Calculated properties

Ba2Al3O6 (I-43m) by DFT-r2SCAN -> net moment 0.0 μB/atom
Na2Ti4O9 (sodium tetratitanate) (C2/m) by DFT-r2SCAN -> mean linear thermal expansion at 300 K in the full quasi-harmonic approximation by r2SCAN 8.6 10⁻⁶/K, share of the positive part of the expansion at 300 K that modes with a negative Grüneisen parameter cancel, by r2SCAN 11 %
AgPb4V3O12 (P-3), (11-20)-oriented surface, slab: large by the study of adsorption in HSE06 (starting from r2SCAN's structures) -> adsorption energy of OH by HSE06 1.67 eV
Sc2HfIr (Cmcm), compare: mixture by DFT (LDA) -> volume in LDA 19.48 Å³ per atom, formation energy in LDA -0.530 eV per atom
MoTeSe (P2_1/c) by rev-vdW-DF2 -> density 7.03 g/cm³, energy above competing phases 30 meV/atom, states at Fermi level 0.37 per eV per atom
RbGaSi2S6 (P1), point defect Zn(Ga) by the study of a defect (r2SCAN, along one configuration coordinate) -> width of the defect's emission band at half its height, at 300 K 0.44 eV, defect's Huang-Rhys factor 15.6
Hf3Os2Sb2 (I4/mmm) by DFT-r2SCAN -> shear modulus 33 GPa, Young's modulus 83 GPa
RbAlTi3O8 (Cm) by DFT-HSE06 -> calculated band gap 4.2 eV
ZnBe4S5 (P2_1) by DFT-r2SCAN -> density-of-states mass of the electrons 1.22 mₑ, density-of-states mass of the holes 1.64 mₑ, electrons' least distance to the next band, among the states near their edge 0.00 eV, electron mass in the lightest direction 0.47 mₑ, electron mass in the heaviest direction 0.81 mₑ, distance from the electrons' edge to the other spin's 0.00 eV
Y2O2(SO4) (yttrium oxysulphate) (C2/c) by DFT-r2SCAN -> density 4.79 g/cm³, energy above competing phases -56 meV/atom, cohesive energy 6.09 eV/atom
NaHgAs7O18 (R3m) by r2SCAN+rVV10 -> shear modulus 50 GPa, Young's modulus 129 GPa
Zr3Pt2N2 (R-3m) by DFT-r2SCAN -> shear modulus 67 GPa, Young's modulus 180 GPa